Computed values

Q: What does MACE-MPA-0 (machine-learned potential) give for rock-salt ScN in Fm-3m?
A: The shear modulus (Hill average) is 164.3 GPa, the Young's modulus (Hill average) is 383.8 GPa, the elastic constant C11 is 387.8 GPa, the elastic constant C12 is 94.82 GPa, the elastic constant C44 is 177.5 GPa and the Poisson's ratio (Hill average) is 0.168.

Q: What does LDA+U give for HfTiO4 in I-4m2?
A: The theoretical band gap is 2.52 eV.
Experiment gives HfTiO4 (orthorhombic, Pbcn) an optical gap of 3.42 eV (film, as deposited, indirect allowed transition, XPS Hf:Ti 0.48:0.52, optical absorption).